Computed values

Rb2NiPdF6 [R-3m] was studied in r²SCAN+U, where its formation enthalpy equals -2.36 eV per atom.
Within r2SCAN meta-GGA, V5C3H2 [R-3m] is found to have a formation enthalpy of -0.55 eV per atom.